Task: estimate the r²SCAN result for Li<sub>2</sub>LaInO<sub>4</sub> [I-42m].
Answer: field gradient Vzz (O) 5.32 ×10²¹ V/m², field gradient's asymmetry (O) 0.06, quadrupole coupling size (O) 3.29 MHz and highest NQR line (O) 0.987 MHz

Q: What does r²SCAN give for Rh<sub>4</sub>Pt<sub>5</sub>Zn [P4/mmm]?
A: The states at the Fermi level is 1.25 per eV per atom.